Computed values

| crystal | space group | case | theory | remark | result |
|---|---|---|---|---|---|
| SrPdZnGa | R3m | neutral Pd vacancy, simulation box of 32 atoms | GGA-PBEsol | - | electronic DOS in a window of about ±0.4 eV centered on the Fermi energy 0.505 states/eV per atom |
| Pt2CuAl3 | P-4m2 | Ge incorporated on the Al sublattice (next to 4 Pt), 1 in every 12 substituted | LDA | - | electronic DOS in a window of about ±0.4 eV centered on the Fermi energy 0.385 states/eV per atom |
| MgAuCu2 | P4/mmm | neutral Au vacancy, 32-atom cell | r²SCAN+SOC | - | electronic DOS in a window of about ±0.4 eV centered on the Fermi energy 0.295 states/eV per atom |
| LaNb2Al4 | I4/mmm | neutral Nb vacancy, simulation box of 28 atoms | LDA | - | electronic DOS in a window of about ±0.4 eV centered on the Fermi energy 0.703 states/eV per atom |
| D019 WCo3 | - | Mg incorporated on the W sublattice, 1 in every 6 substituted | GGA-PBEsol | - | electronic DOS in a window of about ±0.4 eV centered on the Fermi energy 1.039 states/eV per atom; net spin magnetic moment per cell 0.000 Bohr magnetons; maximum atom-resolved spin moment 0.000 Bohr magnetons |
| Fe4Pd2Pt3 | Fmm2 | - | HISS | doubtful: the cells may be in different spin or electronic states, so their differences needn't come from the stated change | electronic DOS in a window of about ±0.4 eV centered on the Fermi energy 0.287 states/eV per atom; degree of spin polarisation around EF -13.54 % |
| TaMnPt6 | P4/mmm | - | BEEF-vdW | - | electronic DOS in a window of about ±0.4 eV centered on the Fermi energy 0.503 states/eV per atom; degree of spin polarisation around EF 17.36 %; maximum atom-resolved spin moment 4.030 Bohr magnetons |
| TiTa2Nb5 | I4/mmm | neutral Ti-on-Nb antisite (next to 8 Nb), 32-atom cell | HSE | - | electronic DOS in a window of about ±0.4 eV centered on the Fermi energy 1.277 states/eV per atom |
| V3Cr3Mn2 | Pmmm | Co incorporated on the Cr sublattice (next to 2 Cr and 6 V), 1 in every 12 substituted | r²SCAN | doubtful: the cells may be in different spin or electronic states, so their differences needn't come from the stated change | electronic DOS in a window of about ±0.4 eV centered on the Fermi energy 0.484 states/eV per atom |
| Co2PtNi | I4/mmm | neutral Pt vacancy, 36-atom cell | r²SCAN | - | electronic DOS in a window of about ±0.4 eV centered on the Fermi energy 0.842 states/eV per atom; degree of spin polarisation around EF -66.35 %; net spin magnetic moment per cell 45.45 Bohr magnetons; maximum atom-resolved spin moment 2.125 Bohr magnetons |
| C15 TiCr2 | - | Sc incorporated on the Ti sublattice, 1 in every 8 substituted | PBEsol+SOC | - | electronic DOS in a window of about ±0.4 eV centered on the Fermi energy 0.731 states/eV per atom |
| Ti2Nb3CN4 | P-6m2 | - | revTPSS | - | electronic DOS in a window of about ±0.4 eV centered on the Fermi energy 0.495 states/eV per atom |
| Rh4Zn3Sb | I4/mmm | - | r²SCAN+SOC | - | electronic DOS in a window of about ±0.4 eV centered on the Fermi energy 0.250 states/eV per atom |
| Mg2Sc4SnSi3 | Amm2 | - | r²SCAN | - | electronic DOS in a window of about ±0.4 eV centered on the Fermi energy 0.366 states/eV per atom; energy of mixing ΔE_mix (reference states: MgSc2Sn2 and MgSc2Si2, both in space group P4/mbm) 25.80 meV per atom |
| Ba5Sb3 | P6_3/mcm | neutral Sb vacancy, simulation box of 32 atoms | r²SCAN | - | electronic DOS in a window of about ±0.4 eV centered on the Fermi energy 0.518 states/eV per atom |
| PtAuBi2 | R-3m | - | HSE | - | electronic DOS in a window of about ±0.4 eV centered on the Fermi energy 0.336 states/eV per atom |
| B2 TiCo | - | Ag incorporated on the Ti sublattice, 25% Ag doping | WC | - | electronic DOS in a window of about ±0.4 eV centered on the Fermi energy 0.789 states/eV per atom; net spin magnetic moment per cell 0.000 Bohr magnetons; maximum atom-resolved spin moment 0.000 Bohr magnetons |
| Ni3Pt | P6_3/mmc | - | HSE12s | doubtful: the cell isn't fully relaxed | electronic DOS in a window of about ±0.4 eV centered on the Fermi energy 0.250 states/eV per atom; degree of spin polarisation around EF -18.60 %; maximum atom-resolved spin moment 1.048 Bohr magnetons |
| CaVB4 | P6/mmm | neutral Ca vacancy, simulation box of 24 atoms | HSE | - | electronic DOS in a window of about ±0.4 eV centered on the Fermi energy 0.194 states/eV per atom |
| Ti4Cu2O | Fd-3m | Ag substituting for Cu, 1 in 8 | GGA-PBEsol | - | electronic DOS in a window of about ±0.4 eV centered on the Fermi energy 0.904 states/eV per atom; degree of spin polarisation around EF -2.09 %; net spin magnetic moment per cell 1.309 Bohr magnetons; maximum atom-resolved spin moment 0.100 Bohr magnetons |
| Cu8P | I4/mmm | - | HSE | - | electronic DOS in a window of about ±0.4 eV centered on the Fermi energy 0.236 states/eV per atom |
| TiMoMn4 | F-43m | neutral Ti on the Mo site, simulation box of 24 atoms | HSE | - | electronic DOS in a window of about ±0.4 eV centered on the Fermi energy 0.828 states/eV per atom |
| FeNi3B2 | C2 | neutral Fe on the Ni site (next to 4 B, 1 Fe and 10 Ni), simulation box of 36 atoms | vdW-DF-cx | - | electronic DOS in a window of about ±0.4 eV centered on the Fermi energy 0.731 states/eV per atom; degree of spin polarisation around EF -26.85 %; net spin magnetic moment per cell 14.93 Bohr magnetons; maximum atom-resolved spin moment 1.982 Bohr magnetons |
| NiAs-type AuSn | - | - | AM05 | - | electronic DOS in a window of about ±0.4 eV centered on the Fermi energy 0.346 states/eV per atom |
| Rh7Ga | Fm-3m | In incorporated on the Ga sublattice, 1 in every 4 substituted | r²SCAN+SOC | - | electronic DOS in a window of about ±0.4 eV centered on the Fermi energy 0.998 states/eV per atom |
| Ta5WCN5 | Pm | S incorporated on the N sublattice (site 1 of 5), 1 in every 10 substituted | HSE | - | electronic DOS in a window of about ±0.4 eV centered on the Fermi energy 0.178 states/eV per atom |
| TiV3O8 | C222 | - | GGA-PBEsol | - | electronic DOS in a window of about ±0.4 eV centered on the Fermi energy 0.553 states/eV per atom; degree of spin polarisation around EF 87.46 %; maximum atom-resolved spin moment 0.997 Bohr magnetons |
| LaPd2SbP | Cmme | Li incorporated on the Pd sublattice (5-fold site), 1 in every 12 substituted | GGA-PBEsol | - | electronic DOS in a window of about ±0.4 eV centered on the Fermi energy 0.413 states/eV per atom |
| TiPtSTe3 | P3m1 | N incorporated on the S sublattice, 1 in every 4 substituted | LDA | - | electronic DOS in a window of about ±0.4 eV centered on the Fermi energy 0.416 states/eV per atom; net spin magnetic moment per cell 0.000 Bohr magnetons; maximum atom-resolved spin moment 0.001 Bohr magnetons |
| Si8C2Sn5Ge | Amm2 | - | HLE17 | - | electronic DOS in a window of about ±0.4 eV centered on the Fermi energy 0.145 states/eV per atom |
| Ba2Ti5O9 | P4/mmm | neutral O vacancy (site 3 of 4), simulation box of 32 atoms | r²SCAN | - | electronic DOS in a window of about ±0.4 eV centered on the Fermi energy 0.360 states/eV per atom |
| PbFCl-type EuOCl | - | F incorporated on the O sublattice, 1 in every 8 substituted | GGA-PBEsol | - | electronic DOS in a window of about ±0.4 eV centered on the Fermi energy 1.946 states/eV per atom; degree of spin polarisation around EF 100 %; net spin magnetic moment per cell 49 Bohr magnetons; maximum atom-resolved spin moment 6.152 Bohr magnetons |